La4HfN5 (space group I4) by DFT (r2SCAN) -> electrons per atom (filled shells, La 5d) 1.5, band centre from the Fermi level (filled shells, La 5d) -2.94 eV, electrons per atom (filled shells, La 4f) 0.2, band centre from the Fermi level (filled shells, La 4f) -2.53 eV, electrons per atom (filled shells, Hf 5d) 2.0, band centre from the Fermi level (filled shells, Hf 5d) -3.36 eV